DFT results

According to RS-DDH, SrSnF6 in R-3m has a computed band gap of 10.1 eV.

According to DFT-HSE06, NaCu₂PSeS₃ in #8 has a computed band gap of 2.8 eV.